First-principles data

SevenNet-0 (machine-learned potential) run on ordered Mg0.25Cd0.75O (P3m1) (remark: doubtful: the cell and its end members may not have kept one structure) finished: energy relative to the composition-weighted average of CdO and MgO in their P63mc forms = 28.95 meV per atom
r²SCAN run on ordered Mg0.5Cd0.5O (P3m1) (remark: doubtful: it includes the strain energy of another functional's geometry) finished: energy relative to the composition-weighted average of CdO and MgO in their P63mc forms = 52.34 meV per atom
SevenNet-0 (machine-learned potential) run on ordered Mg0.75Cd0.25O (P3m1) (remark: doubtful: the cell and its end members may not have kept one structure) finished: energy relative to the composition-weighted average of CdO and MgO in their P63mc forms = 27.40 meV per atom